With DFT-PBEsol, we obtain for Pb2SiGeO6 (Fm-3m) a bulk modulus of 200 GPa.
With EAM (force field), we obtain for AgW5 (Cmmm, No. 65) a bulk modulus of 255 GPa.
With PET-OMAD-S (machine-learned potential), we obtain for AuBaGeIn2 (I4mm, No. 107) a bulk modulus of 54 GPa.
With DFT-PBEsol, we obtain for GeSc2Te4 (I-4m2, No. 119) a bulk modulus of 52 GPa.